Hf(0001) coating on fluorite-structured ThO₂(111); r²SCAN+rVV10; spacing 1.37 Å
Pt(001) coating on ZrO2-terminated cubic perovskite-structured BaZrO₃(001); r²SCAN+rVV10; spacing 2.24 Å
Ir(001) coating on rutile-structured SnO₂(100); r²SCAN+rVV10; spacing 1.58 Å
Pt(001) on Nb2O5(100) (B-type pentoxide structure); r²SCAN+rVV10; spacing 1.89 Å